First-principles data

When SrAlInSnO₆ (#146) ((11-20) in-plane biaxial strain of -1%) is calculated with r2SCAN, the strain-induced change in total energy is 1.938 meV atom⁻¹ and the mean biaxial stress (tension positive) is -2.183 GPa. We ran PBEsol on ordered KSe₀.₅S₀.₅ (#186) ((0001) in-plane biaxial strain of +4.5%) and found that its strain-induced change in total energy is 17.03 meV atom⁻¹ and its mean biaxial stress (tension positive) is 1.825 GPa. We ran r2SCAN on Cu4Zn2Si2Se5S3 (P1) (+6.75% shear strain between [001] and [100]) and found that its strain-induced change in total energy is 8.128 meV atom⁻¹ and its shear stress component is 1.930 GPa. When the zinc sulfide ZnS (#156) ((10-10) in-plane biaxial strain of -0.5%) is calculated with PBEsol, the strain-induced change in total energy is 0.419 meV atom⁻¹ and the mean biaxial stress (tension positive) is -0.702 GPa. We ran BEEF-vdW on ordered Ba₀.₅Sr₀.₅O₂ (#65) ((100) in-plane biaxial strain of +0.5%) and found that its strain-induced change in total energy is 0.158 meV atom⁻¹ and its mean biaxial stress (tension positive) is 0.597 GPa. When MgGeN₂ (#166) ((10-10) in-plane biaxial strain of -1.5%) is calculated with PET-OMAD-S (machine-learned potential), the strain-induced change in total energy is 6.367 meV atom⁻¹ and the mean biaxial stress (tension positive) is -7.293 GPa. We ran r2SCAN on B1 PbS (+0.5% [110] uniaxial strain) and found that its strain-induced change in total energy is 0.133 meV atom⁻¹ and its uniaxial stress σ (positive in tension) is 0.322 GPa. When In4S4TeSe (Imm2) (+1.5% shear strain between [010] and [001]) is calculated with PBEsol, the strain-induced change in total energy is 0.263 meV atom⁻¹ and the shear stress component is 0.182 GPa. We ran r2SCAN on Be₂Zn₂TeSe₃ (#6) ((100) in-plane biaxial strain of -2%) and found that its strain-induced change in total energy is 8.137 meV atom⁻¹ and its mean biaxial stress (tension positive) is -3.170 GPa. When monoclinic Y₂O₃ (#12) (+0.75% [100] uniaxial strain) is calculated with PBEsol, the strain-induced change in total energy is 0.308 meV atom⁻¹ and the uniaxial stress σ (positive in tension) is 0.980 GPa. When ordered Sr₀.₅Ca₀.₅O (#141) (-3% [110] uniaxial strain) is calculated with PBEsol, the strain-induced change in total energy is 7.096 meV atom⁻¹ and the uniaxial stress σ (positive in tension) is -5.021 GPa. We ran SG4 on beta-Si₃N₄ (-1% [0001] uniaxial strain) and found that its strain-induced change in total energy is 1.697 meV atom⁻¹ and its uniaxial stress σ (positive in tension) is -5.047 GPa. We ran PET-MAD-S 1.6 (machine-learned potential) on W3VCN (Imm2) (-1.5% biaxial strain in the (010) plane) and found that its strain-induced change in total energy is 10.78 meV atom⁻¹ and its mean biaxial stress (tension positive) is -10.26 GPa. When ordered Hg₀.₄Zn₀.₆S (#160) (+2% [11-20] uniaxial strain) is calculated with PBEsol, the strain-induced change in total energy is 1.667 meV atom⁻¹ and the uniaxial stress σ (positive in tension) is 1.238 GPa. We ran r2SCAN on Al5P3Sb2 (R3m) (-4.5% biaxial strain in the (10-10) plane, other dimensions held) and found that its strain-induced change in total energy is 58.53 meV atom⁻¹ and its mean biaxial stress (tension positive) is -9.342 GPa. When the potassium zinc antimonide K₄ZnSb₂ (#166) ((10-10) in-plane biaxial strain of +2%) is calculated with PBEsol, the strain-induced change in total energy is 3.137 meV atom⁻¹ and the mean biaxial stress (tension positive) is 0.585 GPa. When rock salt CdS (#225) (+1% [111] uniaxial strain) is calculated with MS-B86bl, the strain-induced change in total energy is 0.479 meV atom⁻¹ and the uniaxial stress σ (positive in tension) is 0.920 GPa. We ran PET-OMat-S+D3(BJ) (machine-learned potential) on HfSnPtSe6 (R3) (+2.4% biaxial strain in the (0001) plane, other dimensions held) and found that its strain-induced change in total energy is 11.60 meV atom⁻¹ and its mean biaxial stress (tension positive) is 3.054 GPa. When SbNO (#9) ((001) in-plane biaxial strain of +1%) is calculated with PBEsol, the strain-induced change in total energy is 0.310 meV atom⁻¹ and the mean biaxial stress (tension positive) is 0.251 GPa. When SrSb₂SnO₆ (#146) (+1.5% [0001] uniaxial strain) is calculated with PBEsol, the strain-induced change in total energy is 0.233 meV atom⁻¹ and the uniaxial stress σ (positive in tension) is 0.297 GPa. When gamma-TaNO (-1.5% [001] uniaxial strain) is calculated with WC, the strain-induced change in total energy is 2.626 meV atom⁻¹ and the uniaxial stress σ (positive in tension) is -4.128 GPa. When La₄N₂S₃ (#15) (+1.5% [010] uniaxial strain) is calculated with r2SCAN, the strain-induced change in total energy is 1.733 meV atom⁻¹ and the uniaxial stress σ (positive in tension) is 1.532 GPa. When beta-Mg₂Si (+4.5% shear deformation between [001] and [110]) is calculated with PBEsol, the strain-induced change in total energy is 6.013 meV atom⁻¹ and the shear stress component is 2.010 GPa. When KIrS2 (R3m) (+3% uniaxial strain along [0001], other dimensions held) is calculated with PET-OMAD-S+D3(BJ) (machine-learned potential), the strain-induced change in total energy is 5.240 meV atom⁻¹ and the uniaxial stress σ (positive in tension) is 2.896 GPa. When In2Al3As3P2 (R3m) (+1% biaxial strain in the (0001) plane, other dimensions held) is calculated with GFN1-xTB (tight binding), the strain-induced change in total energy is 2.141 meV atom⁻¹ and the mean biaxial stress (tension positive) is 1.464 GPa. We ran r2SCAN on the indium vanadium oxide InVO₄ (#63) ((100) in-plane biaxial strain of -1.5%) and found that its strain-induced change in total energy is 2.304 meV atom⁻¹ and its mean biaxial stress (tension positive) is -1.832 GPa. We ran PET-OMat-S+D3(BJ) (machine-learned potential) on Rb2TiCl4Br2 (I4/mmm) (+2.4% biaxial strain in the (001) plane, other dimensions held) and found that its strain-induced change in total energy is 3.151 meV atom⁻¹ and its mean biaxial stress (tension positive) is 0.675 GPa. When the calcium silver zinc silicide CaAgZnSi₂ (#119) ((001) in-plane biaxial strain of +3%) is calculated with HSE06 (remark: doubtful), the strain-induced change in total energy is 14.84 meV atom⁻¹. We ran PET-OMAD-S+D3(BJ) (machine-learned potential) on ordered Al₀.₅Ga₀.₅N (#160) (+1.6% (0001) biaxial strain, out-of-plane dimension fixed) and found that its strain-induced change in total energy is 8.198 meV atom⁻¹ and its mean biaxial stress (tension positive) is 7.362 GPa. We ran PET-MAD-S 1.6 (machine-learned potential) on the gallium nitride GaN (#160) ((0001) in-plane biaxial strain of -1.6%) and found that its strain-induced change in total energy is 8.530 meV atom⁻¹ and its mean biaxial stress (tension positive) is -7.619 GPa. When Al₂GeTe (#122) (+2.25% shear deformation between [100] and [001]) is calculated with optPBE-vdW, the strain-induced change in total energy is 1.583 meV atom⁻¹ and the shear stress component is 0.815 GPa. We ran vdW-DF3-opt2 on the magnesium sulfide MgS₂ (#205) ((001) in-plane biaxial strain of +1%) and found that its strain-induced change in total energy is 1.554 meV atom⁻¹ and its mean biaxial stress (tension positive) is 1.297 GPa.